Compound; Functional; Remark; 0 K thermochemical limit for the reaction [eV]
ion-pair process e⁻ + SiH2(CO) → [SiH2]⁻ + [CO]⁺ + e⁻ (gas phase); B2GP-PLYP-D3(BJ)//ωB97X-D3(BJ); not checked against measurements; 14.04
appearance of Os⁺ from gas-phase OsCl under electron impact (co-products: Cl + 2 e⁻); B2GP-PLYP-D3(BJ)//ωB97X-D3(BJ); "not checked against measurements; includes a large, rough spin-orbit shift"; 11.93